Computed values

* D03 Fe₃Co (space group Fm3̄m, cubic): r2SCAN density 8.22 g/cm^3, energy above the convex hull of competing phases 17 meV/atom, crystal binding energy relative to isolated atoms 4.79 eV/atom, D(EF) 0.32 per eV per atom
* Mg₅Al₆O₁₄ (space group P1̄, triclinic): r2SCAN density 3.59 g/cm^3, energy above the convex hull of competing phases 35 meV/atom, crystal binding energy relative to isolated atoms 5.97 eV/atom
* cubic SrVO₃: PBEsol density 5.60 g/cm^3, energy above the convex hull of competing phases -47 meV/atom, D(EF) 0.31 per eV per atom
* HgAl₂O₄ (space group Fd3̄m, cubic): r2SCAN density 7.00 g/cm^3, crystal binding energy relative to isolated atoms 5.08 eV/atom
* defect chalcopyrite HgIn₂Se₄: r²SCAN+rVV10 density 6.20 g/cm^3, energy above the convex hull of competing phases -22 meV/atom, crystal binding energy relative to isolated atoms 2.98 eV/atom; vs measured: density = 6.26 g/cm³ (tetragonal)
* Sr₂LaGeN (space group Pnma, orthorhombic): r2SCAN density 5.06 g/cm^3, energy above the convex hull of competing phases 62 meV/atom, crystal binding energy relative to isolated atoms 4.18 eV/atom
* K3Na2AlGe2S8 (space group P1): r2SCAN density 2.36 g/cm^3, energy above the convex hull of competing phases 28 meV/atom, crystal binding energy relative to isolated atoms 3.63 eV/atom
* ordered Mg₀.₅Zn₀.₅Cu (space group Fm3̄m, cubic): r2SCAN density 6.65 g/cm^3, energy above the convex hull of competing phases 69 meV/atom, crystal binding energy relative to isolated atoms 2.84 eV/atom, D(EF) 0.26 per eV per atom